At the WC level, lanthanum silver oxysulfide in Cmme, #67 (remark: without LO-TO splitting) shows a highest zone-center phonon of 470 cm⁻¹.